Simulation summary

With hybrid DFT (HSE06), we obtain for a single N-for-O substitution in an amorphous InGaZnO₄ model obtained by cooling at 270 K ps⁻¹ (O site originally coordinated by Ga (1.84 Å), two Zn (2.05 and 2.18 Å) and In (2.14 Å)) (remark: a learned potential made the glass; not checked against measurements, and a related check on crystals missed; one site in one model) a reaction energy ΔE for V_O (charge 0) + ½N₂ → filled site (charge -1) with EF at the conduction band minimum (negative if favourable) of -0.18 eV and a reaction energy ΔE for V_O (charge +2) + ½N₂ → filled site (charge -1) with EF at the conduction band minimum (negative if favourable) of -1.37 eV.